Computed values

r²SCAN+rVV10 run on YF3(101) (Pnma)/KHoS2(0001) (R-3m) interface finished: ideal work of separation = 0.548 J m-2, shortest distance across the interface = 2.41 Å, interface dipole potential step ΔV = 3.60 eV